First-principles data

baddeleyite-type HfO₂, osmium replacing hafnium, charge -1, spin 1/2, about C1 symmetry, nucleus: Os with 6 O at 2.01 to 2.21 Å, part of the defect and with the most spin; DD-PBE0 on HSE06 geometries (remark: transition-metal guests' couplings missed their lab check; the orbital term is left out, and may be large; the isotropic part lacks core polarization); axial part b of the ¹⁸⁹Os hyperfine interaction (A∥ = a_iso + 2b): 69.5 MHz